* clean Ir(111), ordered monolayer of the alcohol C10H5F17O (R-OH → RO* + ½ H2, R = 1H,1H,2H,2H-perfluorodecyl): optB88-vdW on rev-vdW-DF2 geometries (remark: not checked against measurements; a thicker slab probably binds a little more strongly; a small difference, which magnifies errors) incremental reaction energy per added molecule (2.24 → 2.62 nm⁻², negative if exothermic) -0.9 eV, incremental reaction energy per added molecule (2.62 → 3.14 nm⁻², negative if exothermic) -1.7 eV
* amorphous indium gallium zinc oxide with an atomic ratio of In:Ga:Zn = 2:3:1, O atom (of a hydroxyl; neighbours Ga at 1.88 Å (which has 4 O), In at 2.15 Å (6 O); H at 0.975 Å; 0.98 Å from the defect) at interstitial H (charge +1; as a hydroxyl; nearest metals Ga at 2.4 Å, Ga at 2.6 Å, In at 2.7 Å, Ga at 2.8 Å and Ga at 3.0 Å): r2SCAN with a full core hole (remark: such values missed their lab check; a learned potential made the glass) O K-edge absorption onset shift relative to the same atom without the defect 1.93 eV, centre-of-gravity shift of the O K-edge absorption spectrum with respect to the same atom in the defect-free cell 0.85 eV